We ran RPBE//r2SCAN+rVV10 on the etch step *PtCl2 + *Cl → PtCl3(g) (the Pt is an adatom, and takes Cl from the terrace) on Pt(111) at a terrace loading of 0.9 Cl/nm² (1.07 nm² cell) (remark: not checked against measurements; a higher saddle may lie on the way; its electronic state is in doubt; the open-shell product is less sure) and found that its overall barrier including desorption (largest rise from any state to a later one) is 2.27 eV.
When the etch step *WBr + *Br → WBr2(g) (the W is an adatom, and takes Br from the terrace) on W(110) with 3.5 Br per nm² on its terrace (1.13 nm² cell) is calculated with rev-vdW-DF2//r2SCAN+rVV10 (remark: not checked against measurements; a higher saddle may lie on the way; the open-shell product is less sure), the overall barrier including desorption (largest rise from any state to a later one) is 7.17 eV.
We ran r2SCAN+rVV10 on the reaction AsH3(g) + Cl* → AsH2* + HCl(g) (exchange with a surface group; the two bonds swap partners) at a surface Ge atom next to Ge on Si(001)-(2×1):Cl (2.36 nm² cell) (remark: not checked against measurements; includes a rearrangement after desorption) and found that its overall energy barrier including desorption (largest rise from any state to a later one) is 0.79 eV.
When the ligand transfer F* + AlCl(CH3)2 → Cl* + AlF(CH3)2, which hands Cl to a top Zn atom (originally bonded to 5 F) on ZnF2(110) (1.65 nm² cell) is calculated with r2SCAN+rVV10 (remark: this method missed its lab check on barriers; a higher saddle may lie on the way; a lower path may exist; the product has a lower form), the overall barrier including desorption (largest rise from any state to a later one) is 2.38 eV.